{"formula": "LaRhPd2Al4", "sg": "R-3m, No. 166", "case": "neutral aluminum on the rhodium site, 32-atom supercell, referenced to the pure elements", "xc": "SG4", "remark": "doubtful: it includes the strain energy of another functional's geometry", "formation energy [eV]": 2.10}
{"formula": "KBaTa2O6", "sg": "Fm-3m, No. 225", "case": "neutral native potassium interstitial, 30-atom supercell, referenced to the pure elements", "xc": "HSE06", "remark": "doubtful: it includes the strain energy of another functional's geometry", "formation energy [eV]": 6.50}
{"formula": "MgMnVP2O8F2", "sg": "P-1", "case": "neutral P vacancy, 30-atom cell, from the pure elements", "xc": "r2SCAN", "remark": "doubtful", "formation energy [eV]": 8.94}
{"formula": "RuCuZn2", "sg": "C2/m", "case": "neutral Zn-on-Cu antisite, 36-atom cell, from the pure elements", "xc": "PBEsol", "formation energy [eV]": 0.08}
{"formula": "Au3Ag5In4", "sg": "P3m1", "case": "neutral In vacancy (site 3 of 4), 48-atom cell, from the pure elements", "xc": "r2SCAN+D3(BJ)-ATM", "formation energy [eV]": 0.05}
{"formula": "Cs2SnCl4Br2", "sg": "I4/mmm, No. 139", "case": "neutral copper interstitial, 36-atom supercell, referenced to the pure elements", "xc": "PBEsol", "formation energy [eV]": 1.17}
{"formula": "InAlPSb", "sg": "P3m1", "case": "neutral Sb-on-In antisite, 36-atom cell, from the pure elements", "xc": "r2SCAN+SOC", "remark": "doubtful: it includes the strain energy of another functional's geometry", "formation energy [eV]": 1.56}
{"formula": "Y2Pt4NiAl3", "sg": "P-4m2, No. 115", "case": "neutral aluminum vacancy defect (8-fold site), 30-atom supercell, referenced to the pure elements", "xc": "vdW-DF2", "remark": "doubtful: it includes the strain energy of another functional's geometry", "formation energy [eV]": 1.13}